At the r²SCAN+rVV10 level, the band of the bend of OH bonded to Si (the lower in wavenumber of 2 such; one mode per cell) at the reacting site after the step O-SiMe3* + ZrCp(NMe2)3 → O-Zr(C5H5)(NMe2)2* + SiMe3(NMe2) (earlier: SiMe3(NMe2) binds at O-H and loses NMe2 as HNMe2) on alpha-cristobalite SiO2 (101) surface carrying 4.9 × 10¹⁴ single silanols/cm² (1.6 nm² surface cell) (remark: not checked against measurements; the product may have lower forms) shows an infrared intensity (per cell, field normal to the surface) of 3.2 km/mol.